With PBEsol, we obtain for Al2RhRu2Ti (Cmmm, No. 65) (+2.4% uniaxial strain parallel to [010]) a mean atomic volume of 14 Å3/atom.
With HISS, we obtain for Co2LuGe2 (I4/mmm, No. 139) (+3% uniaxial strain parallel to [001]) (remark: without LO-TO splitting) a highest-frequency Γ mode without LO–TO splitting of 336 cm⁻¹.
With PBEsol, we obtain for Zn2Mg2S3Te (Amm2, No. 38) (remark: without LO-TO splitting) a highest-frequency Γ mode without LO–TO splitting of 382 cm⁻¹.
With PET-OMat-S (machine-learned potential), we obtain for Bi2LaLi2Na (P-3m1, No. 164) a bulk modulus of 33 GPa.
With PBEsol, we obtain for ruthenium monoboride (P6_3/mmc, No. 194) a lowest Γ-point phonon frequency excluding acoustic modes (imaginary reported as negative) of 205.6 cm⁻¹.
Calculations on MgPbF6 (Fm-3m) with PBEsol yield a calculated min. direct gap of 2.903 eV.
Calculations on GaAlN2 (P4/mmm, No. 123) ((3+3) SL) with r2SCAN yield a calculated density of 5.858 g/cc, a mean NN distance of 2.025 Å, a unit cell dimension a of 2.920 Å, a c-axis lattice parameter of 12.44 Å, an average distance from Al to its 6 nearest neighbors of 2.047 Å and an average distance from Ga to its 6 nearest neighbors of 2.088 Å.
Calculations on Cu4PtLa (P-6m2, No. 187) with PET-OMAD-S (machine-learned potential) yield a mean atomic volume of 16 Å3/atom.
Calculations on CdPb2SeS2 (C2/c, No. 15) with PBEsol (remark: doubtful: it relaxed to a cell whose proportions differ from the given one's by over 8%) yield a bulk modulus of 61 GPa.
With r2SCAN-L, we obtain for Sn2Mg2Sr (I4/mmm, No. 139) an E_form of -0.5 eV per atom.
With vdW-DF3-opt2, we obtain for Rb3ClBr2 (P-3m1, No. 164) a mean atomic volume of 38 Å3/atom.
With PBEsol, we obtain for CaAuMgSi2 (I-4m2) (remark: without LO-TO splitting) a highest-frequency Γ mode without LO–TO splitting of 457 cm⁻¹.
With HSE06, we obtain for Cu2HgTiSe2Te2 (Fmm2) a calculated bandgap of 0.7 eV.
With SOGGA, we obtain for Zn3AgKS2O2 (Cm, No. 8) (remark: doubtful: it includes the strain energy of another functional's geometry) a mixing energy relative to KAgZn3O4 and KAgZn3S4 in the Cm structure of 54.12 meV atom⁻¹.
Calculations on B20 cobalt monosilicide (+3% uniaxial strain parallel to [111]) with vdW-DF2 yield a mean atomic volume of 12 Å3/atom.
Calculations on ZrHf4N4 (I4/m, No. 87) with SevenNet-l3i5 (machine-learned potential) yield a lowest Γ-point phonon frequency excluding acoustic modes (imaginary reported as negative) of 105.3 cm⁻¹.